Computed values

HSE gives Mo₂V₃(11-20) surface (space group R-3m, #166) (6.3 Å film) a density of states within about 0.2 eV of the Fermi level of 0.957 states/eV per atom.

r²SCAN predicts that AlMgZr(10-10) surface (space group P-62m, #189) (20.4 Å film) has a density of states within about 0.2 eV of the Fermi level of 0.673 states/eV per atom.